Simulation summary

* Mn in the Σ11 (113) symmetric grain boundary with a [1-10] tilt axis in bcc Mo, substituting for Mo, 3.04 solute atoms per nm²: r2SCAN + Landauer transport (remark: this method missed its lab check on pure metals' clean boundaries; the functionals differ widely on the added resistance; what a magnetic solute adds depends strongly on the functional; the functionals differ on the solute's moment; may not be converged) additional specific resistance due to the solute 0.116 fΩ m², RA product 0.973 fΩ m², mean electron reflectance 54.3 %, Landauer conductance per unit area 0.5579 ×10¹⁵ S/m²
* fcc Rh Σ11 (113)[1-10] symmetric tilt GB with Mo at the boundary, substituting for Rh, 1.19 solute atoms per nm²: PBEsol + Landauer transport (remark: the same calculation in r2SCAN missed its lab check on pure metals' clean boundaries; the solute hardly binds there; the solute's site lies off the boundary plane; may not be converged) additional specific resistance due to the solute 0.039 fΩ m², RA product 0.240 fΩ m², mean electron reflectance 36.0 %, Landauer conductance per unit area 1.502 ×10¹⁵ S/m²
* Zn at the Σ5 (310)[001] symmetric tilt grain boundary in bcc W, substituting for W, 3.15 solute atoms per nm²: PBEsol + SOC + Landauer transport (remark: the same calculation in r2SCAN missed its lab check on pure metals' clean boundaries; may not be converged) additional specific resistance due to the solute 0.52 fΩ m², RA product 1.76 fΩ m², mean electron reflectance 58.7 %, Landauer conductance per unit area 0.3335 ×10¹⁵ S/m²
* Zn at the grain boundary of a Σ7 (321)[-111] symmetric tilt bicrystal of fcc Ir, substituting for Ir, 1.21 solute atoms per nm²: LAK + Landauer transport (remark: the same calculation in r2SCAN missed its lab check on pure metals' clean boundaries; may not be converged) additional specific resistance due to the solute 0.001 fΩ m², RA product 0.817 fΩ m², mean electron reflectance 61.7 %, Landauer conductance per unit area 0.7549 ×10¹⁵ S/m²